{"compound": "GaMoO4F", "space_group": "P4/nmm", "method": "HSE06", "calculated bandgap energy [eV]": 4.48}